Computed values

We ran DFT (r2SCAN) on tetragonal RhCoPd2As2 (P-4m2, tetragonal) and found that its DOS within ~0.2 eV of EF is 0.169 states/eV per atom.

We ran BEEF-vdW on cubic V3In (Pm-3n, cubic) and found that its DOS within ~0.2 eV of EF is 2.019 states/eV per atom.

We ran HSEsol+SOC on trigonal Hf2TaSe4Te2 (P3m1, trigonal) and found that its DOS within ~0.2 eV of EF is 0.305 states/eV per atom.

When V5Ni (P2/m) (+1.5% biaxial strain in the (001) plane, other dimensions held) is calculated with optB86b-vdW, the DOS within ~0.2 eV of EF is 1.305 states/eV per atom.

We ran optB88-vdW on V3Mo2Ru (P4/mmm) and found that its DOS within ~0.2 eV of EF is 0.744 states/eV per atom.

When rhombohedral CuAuSn (R-3m, rhombohedral) (on the lattice of CuInSn) is calculated with GAM, the DOS within ~0.2 eV of EF is 0.412 states/eV per atom.

We ran DFT (LDA) on cubic HfAuCu4 (F-43m, cubic) and found that its DOS within ~0.2 eV of EF is 0.522 states/eV per atom.

We ran DFT (LDA) on trigonal CoNiSn2 (P-3m1, trigonal) and found that its DOS within ~0.2 eV of EF is 0.584 states/eV per atom and its average band velocity magnitude at EF is 5.785 10⁵ m/s.